Computed values

crystal & space group & functional & result \\
\hline
ZrIrGe & Pnma & r²SCAN & magnitude of the Ir quadrupole coupling constant 163 MHz; highest Ir NQR frequency 87.6 MHz \\
TaWNi14 & P4/mmm & r²SCAN + SOC & magnetocrystalline anisotropy coefficient 0.22 MJ/m³; magnetocrystalline anisotropy (MCA) 0.062 meV per magnetic atom; μ₀H_K 2.2 T; magnetic hardness parameter 2.05; theoretical maximum energy product 13 kJ/m³ \\